crystal; symmetry; method; remark; result
ZrWGe; Pnma; r2SCAN; -; Fermi-level density of states 0.38 per eV per atom
CuAu5; C2/m; r2SCAN; -; DOS at the Fermi level (SOC included) 0.28 per eV per atom
SrAu3Sb; Cmcm; r2SCAN+rVV10; -; (ρλ)_max (worst transport axis) 35.5 ×10⁻¹⁶ Ω m²
LiN; Immm; HSE06; -; calculated energy band gap 0.0 eV
Au2AlSn2; Cmc21; r2SCAN; -; (ρλ)_max (worst transport axis) 53.8 ×10⁻¹⁶ Ω m²
Mg2Rh3Bi; P-3m1; r2SCAN; metallic, and in good metals electrons carry most of the heat; "B/G 2.29; P-wave velocity V_P 4.76 km s⁻¹; transverse sound velocity 2.50 km s⁻¹; average elastic wave velocity v_m 2.80 km s⁻¹; Debye temperature 330 K; minimal lattice thermal conductivity (k_min) 0.86 W/m·K"
IrSeCl; P3m1; r2SCAN+rVV10; -; "electron DOS effective mass 4.3 m₀; effective density of states in the conduction band at 300 K 2.2e+20 cm^-3; E_CB2 − E_CB1 0.03 eV; hole effective mass m_p* 1.2 m₀; m_h* (DOS) 4.6 m₀; effective valence band density of states (300 K) 2.5e+20 cm^-3"
Cs2AuCl5; I4mm; r2SCAN+rVV10; -; "V_zz(Cs) 8.98 ×10²¹ V/m²; Cs-site field-gradient asymmetry parameter 0.42; magnitude of the Cs quadrupole coupling constant 0.745 MHz; highest ν_NQR(Cs) 0.157 MHz"